Crystal; Symmetry; Functional; Average nearest-neighbor distance around S (CN = 4) [angstrom]
monoclinic ordered ZnS0.5Se0.5; Cm; DFT (PBEsol); 2.331